Calculated properties

| crystal | symmetry | case | theory | remark | result |
|---|---|---|---|---|---|
| α-cristobalite SiO2(101) with 4.9 Q³ silanols/nm² | - | C atom (in C6H17HfN2Se; bonded to 3 H and N; one of 2 alike) of the adsorbed product of the step O-Hf(NEtMe)3* + H2Se → O-Hf(NEtMe)2(SeH)* + HNEtMe (earlier: Hf(NEtMe)4 binds at O-H and loses NEtMe as HNEtMe), coverage 0.61 per nm² | PBEsol ΔSCF on r2SCAN+rVV10 geometries | its lab check passed, but had no case like this; the product may have lower forms | C 1s BE (vs. E_vac of the adsorbate-free surface, one-point calibration to experiment) 290.58 eV |
| tetragonal Ni2CaP2 | I4/mmm | - | r2SCAN + Boltzmann transport | this method missed its lab check | ρ_ph along the a axis at 673 K 44.4 micro-ohm cm; electrical resistivity due to phonon scattering at 673 K, current along c 23.8 micro-ohm cm; direction-averaged phonon-limited resistivity at 673 K 34.5 micro-ohm cm |
| Mo(110)/a-SiO2/Mo(110) stack with 1.8 extra O atoms per nm² | - | O atom (bonded to 2 Si at 1.62 to 1.63 Å with an angle of 126°; 4.2 Å into the amorphous SiO2 from the electrode's outer plane) in a stack | r2SCAN ΔSCF | atoms' shifts narrowly missed their lab check; one small model of the interface; the stack has a lower, rebuilt form; the shift's zero is unsure by a few tenths of an eV | O 1s BE shift (reference: mean peak position in amorphous SiO2, 3–5.5 Å from the metal) 0.07 eV |
| Mg-doped rutile TiO2 with 1 Mg replacing Ti and 1 O vacancy per 12 formula units | - | lowest arrangement found, stress-free, space group Pm, the ideal rutile cell's axes a ≤ b, single domain at 0 K and fixed strain | r2SCAN+rVV10 with PBEsol's Born charges and ε∞ | this method missed its lab check; the cell is polar, so this may be a frozen ferroelectric's response; undoped rutile TiO2 comes out much too soft | dielectric constant along c between fields of ±1 MV/cm 216; polarization change ΔP from 0 to 1 MV/cm along the stiffer of the ±c directions 16.12 μC/cm²; stored energy per unit volume at 1 MV/cm applied along c in the stiffer sense 6.36 J/cm³; induced dipole moment per unit volume at 1 MV/cm along +c or −c, whichever is dielectrically softer 21.94 μC/cm²; stored energy density W at E = 1 MV/cm (E ∥ c, softer sense) 9.46 J/cm³ |